Q: What does r2SCAN with spin–orbit coupling give for TlBi3O4Br2 (Amm2)?
A: The valence spin splitting is 3 meV, the conduction spin splitting is 93 meV and the conduction spin splitting coefficient α is 1.0 eV Å.

Q: What does r2SCAN with spin–orbit coupling give for ZnSe2O5 (C2/c)?
A: The valence spin splitting is 0.00 meV, the valence spin splitting coefficient α is 0.00 eV Å, the conduction spin splitting is 0.00 meV and the conduction spin splitting coefficient α is 0.00 eV Å.

Q: What does r2SCAN with spin–orbit coupling give for B-Ta2O5 (C2/c)?
A: The valence spin splitting is 0.00 meV, the valence spin splitting coefficient α is 0.00 eV Å, the conduction spin splitting is 0.00 meV and the conduction spin splitting coefficient α is 0.00 eV Å.

Task: estimate the r2SCAN with spin–orbit coupling result for C4HN5 (P21/c).
Answer: valence spin splitting 0.00 meV, valence spin splitting coefficient α 0.00 eV Å, conduction spin splitting 0.00 meV and conduction spin splitting coefficient α 0.00 eV Å